First-principles data

r2SCAN meta-GGA gives Ag$_{3}$Cu$_{3}$Sn$_{2}$ [Pmm2] a mean density of states in a window of roughly ±0.2 eV centred on E$_{F}$ of 0.260 states/eV per atom.